We ran HISS on an Al dangling bond (backed by three N) with added Cl near the interface of Si3N4 on the polar faces of Al0.25Ga0.75N (0.7 Å into the Al0.25Ga0.75N from interface 1, the metal face, (0001), of Al0.25Ga0.75N against Si3N4) (remark: one site in one model; shallow levels aren't counted; a lower structure may be missing) and found that its stable charge state q for EF anywhere in the Al0.25Ga0.75N band gap is 0.00 e.